dicalcium stannate in P2$_{1}$/c | GGA-PBEsol | mean distance from the Sn site to its 4 nearest neighbours 1.997 Å
tin(IV) oxide in C2/c | GGA-PBE | mean distance from the Sn site to its 4 nearest neighbours 2.007 Å
SrAl2SnO6 in I-42m | GGA-PBEsol (remark: doubtful) | mean distance from the Sn site to its 4 nearest neighbours 2.106 Å
Ge$_{7}$Sn in Cm | GGA-PBEsol | mean distance from the Sn site to its 4 nearest neighbours 2.589 Å